Within HSE06-D3(BJ)//r2SCAN+rVV10, the reaction Ru(acac)2(CO)2 → Ru(acac)2(CO)* + CO (Ru(acac)2(CO)2 = bis(acetylacetonato)dicarbonylruthenium) at a full inhibitor layer of (dimethylamino)trimethylsilane (bound by SiMe3(NMe2) + H* → SiC3H9* + C2H7N; 2.8 per nm²) on amorphous SiO2 with 4.1 OH per nm² (1.45 nm² cell) (remark: not checked against measurements; a higher saddle may lie on the way; from a constrained structure, not a true saddle; one patch of a glass that a learned potential made; the slab has a lower form) is found to have a transition-state energy relative to the separated reactants of 2.22 eV, an E_TS − E_IS, with the adsorbed state as initial state (IS) of 3.11 eV and an E_TS(inhibited) − E_TS(uninhibited), each at its best site of 1.68 eV.
Within RPBE//r2SCAN+rVV10, the reaction Mo(cht)(CO)3 → C10H7MoO3* + H* (by C-H scission; Mo(cht)(CO)3 = tricarbonyl(cycloheptatriene)molybdenum) on pristine W(110) (cell footprint 1.13 nm²) (remark: r2SCAN+rVV10 missed its lab check on barriers) is found to have a transition-state energy relative to the separated reactants of -2.25 eV.
Within rev-vdW-DF2//r2SCAN+rVV10, the reaction N-H* + MoO2Cl2 → N-MoO2Cl* + HCl at a full inhibitor layer of pinacolborane (bound by HBpin + H* → BC6H12O2* + H2; 1.7 per nm²) on amorphous Si3N4 film surface with NH2 and NH site densities of 4.3 and 4.3 nm⁻², respectively (cell footprint 1.16 nm²) (remark: not checked against measurements; an unconfirmed saddle; its edge-sharing tetrahedra may be unusually reactive; one patch of a glass that a learned potential made; the slab has a lower form) is found to have a transition-state energy relative to the separated reactants of 0.44 eV and an E_TS − E_IS, with the adsorbed state as initial state (IS) of 1.07 eV.
The reaction Ru(chd)(CO)3 → C9H7O3Ru* + H* (by C-H scission; Ru(chd)(CO)3 = tricarbonyl(1,3-cyclohexadiene)ruthenium) at a full inhibitor layer of bis(dimethylamino)dimethylsilane (bound by SiMe2(NMe2)2 → SiC6H17N2* + ½ H2; 1.9 per nm²) on pristine Ru(0001) (cell footprint 1.57 nm²) was studied in optB88-vdW//r2SCAN+rVV10 (remark: not checked against measurements; an unconfirmed saddle; the inhibitors move aside, over an unknown barrier), where its transition-state energy relative to the separated reactants equals 0.54 eV, its E_TS − E_IS, with the adsorbed state as initial state (IS) equals 1.25 eV and its E_TS(inhibited) − E_TS(uninhibited), each at its best site equals 2.67 eV.
The reaction O-H* + AlMe2(OiPr) → O-AlMe2* + iPrOH (AlMe2(OiPr) = isopropoxodimethylaluminium) at a full inhibitor layer of bis(dimethylamino)dimethylsilane (bound by SiMe2(NMe2)2 + H* → SiC4H12N* + C2H7N; 1.8 per nm²) on amorphous Al2O3 with 7.2 OH per nm² (1.11 nm² cell) was studied in HSE06-D3(BJ)//r2SCAN+rVV10 (remark: not checked against measurements; one patch of a glass that a learned potential made; the slab has a lower form), where its transition-state energy relative to the separated reactants equals -0.49 eV, its E_TS − E_IS, with the adsorbed state as initial state (IS) equals 1.43 eV, its E_TS(inhibited) − E_TS(uninhibited), each at its best site equals 1.92 eV, its E(adsorbed products) − E(separated reactants) equals -1.02 eV and its energy of the separated products relative to the separated reactants equals -0.64 eV.